r²SCAN run on CaO₆RuSn [P-31c] finished: root-mean-square displacement of oxygen along the c axis at 298 K = 0.098 Å, rms thermal displacement of O atoms normal to the c axis at 298 K = 0.090 Å
r²SCAN run on Bi₂MgO₆Pt [P2₁/c] finished: centre of the most intense infrared absorption band = 366 cm⁻¹, integrated IR intensity (strongest peak) = 1072 km/mol, total intensity of the IR-active modes = 8291 km/mol, highest polar longitudinal optical phonon frequency = 628 cm⁻¹
r²SCAN with spin–orbit coupling run on Cd2P3Cl [C2/c] finished: undoped electrical conductivity over relaxation time at 900 K = 0.00075 ×10¹⁸ per Ω m s
r²SCAN run on GeIrS [P2₁/c], evaluated at temperature T = 300 K finished: force from third-order IFCs as % of that from second-order IFCs at classical thermal displacements = 13, percent of heat-carrying phonon scattering due to four-phonon processes = 2, off-diagonal contribution to lattice thermal conductivity in percent = 0.00